Q: What does HSE06 give for AlCuO2 (P6_3/mmc, hexagonal) (cell parameters taken from CuGaO2)?
A: The calculated band-gap energy is 3.14 eV.